Computed values

Co6NiPd (Pmn21), 2 + 2 superlattice | DFT (PBEsol) | electronic density of states near the Fermi level (within about 0.4 eV) 0.983 states/eV per atom | spin polarization around the Fermi energy -64.51 % | largest local spin magnetic moment μ<sub>spin</sub> 1.723 Bohr magnetons
tetragonal IrGaRe<sub>6</sub> (P4/mmm, No. 123), (1+1) SL | DFT (PBE) | electronic density of states near the Fermi level (within about 0.4 eV) 0.974 states/eV per atom
tetragonal Cu<sub>2</sub>AgNi (I4/mmm, No. 139) | DFT (PBEsol) | lattice parameter a 3.727 Å | lattice constant c 7.134 Å | D<sub>calc</sub> 9.842 g cm⁻³ | average nearest-neighbor distance 2.579 Å | average distance from Ni to its 12 nearest neighbors 2.598 Å
monoclinic ordered ZrS<sub>1.5</sub>Te<sub>0.5</sub> (C2, No. 5) | GLLB-SC | average electron effective mass 1.03 m₀
SnSSe, ultrathin sheet, bilayer, 0° twist, S atop S | DFT-LDA (remark: doubtful) | E<sub>vac</sub> − E<sub>CBM</sub> 5.33 eV
GeSb<sub>2</sub>Se<sub>4</sub>, ultrathin sheet, bilayer, parallel stacking, Se over Ge | DFT-LDA (remark: doubtful) | WF 5.73 eV
TaNbPb2S4 (P-6m2), 1 + 1 superlattice | BLYP | electronic density of states near the Fermi level (within about 0.4 eV) 0.337 states/eV per atom
tetragonal Ni<sub>2</sub>PdFe (P4/mmm, No. 123) | DFT-LDA | net spin moment 1.14 μB per atom
In<sub>2</sub>Te<sub>3</sub> (diindium tritelluride), ultrathin sheet, bilayer, one layer rotated by 180°, Te directly above Te | r2SCAN+D3(BJ) | WF 5.57 eV
orthorhombic Ti<sub>4</sub>Si<sub>2</sub>PbGe (Pmmm, No. 47), (1+1) SL | PET-MAD-S 1.6 (machine-learned potential) (remark: doubtful: the cell's symmetry or starting geometry may have kept it from a lower structure) | V/N 16.6 A^3/atom
ordered AlSe<sub>0.5</sub>S<sub>0.5</sub>, ultrathin sheet | PBE+D3(BJ) | lattice parameter a 3.638 Å | average nearest-neighbor distance 2.384 Å | distance between the outermost atomic planes 4.820 Å
InSbSe2Te, sheet, two layers, parallel, Te over Se | HSE06 hybrid DFT | calculated electronic band gap 0.15 eV